Simulation summary

1. IrNiSc (space group Imma): DFT (r2SCAN) DOS at the Fermi level (SOC included) 0.89 per eV per atom, atomization energy per atom with SOC 5.72 eV/atom
2. ZrTiBi (space group P4/nmm): DFT (r2SCAN) DOS at the Fermi level (SOC included) 0.66 per eV per atom
3. Hf12In3Mg (space group P4/mmm): DFT (r2SCAN) DOS at the Fermi level (SOC included) 0.86 per eV per atom
4. SrAu4Zn (space group C2/m): DFT (r2SCAN) DOS at the Fermi level (SOC included) 0.34 per eV per atom
5. CrIr2Na2S6 (space group C2/m): DFT (r2SCAN) DOS at the Fermi level (SOC included) 0.52 per eV per atom, atomization energy per atom with SOC 4.13 eV/atom
6. Au2CaGa2Sc (space group P-3m1): DFT (r2SCAN) DOS at the Fermi level (SOC included) 0.38 per eV per atom
7. AgCu3La2Sn4 (space group P-4m2): DFT (r2SCAN) DOS at the Fermi level (SOC included) 0.35 per eV per atom
8. ScPt9Sn2 (space group P4/mmm): DFT (r2SCAN) DOS at the Fermi level (SOC included) 0.43 per eV per atom